DFT results

Within r2SCAN, In3Ga8Al3 (space group Immm) is found to have a bare conduction-electron plasma energy Ep of 6.95 eV, a minimum unscreened plasma energy over polarizations of 6.38 eV, a position of the lowest plasmon resonance of 13.24 eV, a localised surface plasmon Q factor (−ε1/ε2) for 633 nm light of 1.7, a solar absorptance αs (opaque) of 13 % and a T_vis of a 10 nm film of 8 %. Within r2SCAN, VW3B4 (space group Pmm2) is found to have an electric field gradient (EFG) Vzz at vanadium nuclei of -1.02 ×10²¹ V/m², an asymmetry parameter of the electric field gradient at V of 0.40, a size of the V NMR quadrupolar coupling CQ of 1.28 MHz and a highest NQR transition frequency for V of 0.270 MHz. Within r2SCAN, Ti2Ni3PdAl2 (space group P-4m2) is found to have a bare conduction-electron plasma energy Ep of 4.09 eV, a position of the lowest plasmon resonance of 15.98 eV, a solar absorptance αs (opaque) of 47 %, a T_vis of a 10 nm film of 25 %, a width of the hyperbolic frequency range of 0.00 eV and a mean interband ε″ (800–2500 nm) of 26. Cs4AgSb2Cl12 (space group R-3m) was studied in r2SCAN+rVV10, where its calculated band gap with SOC equals 0.00 eV.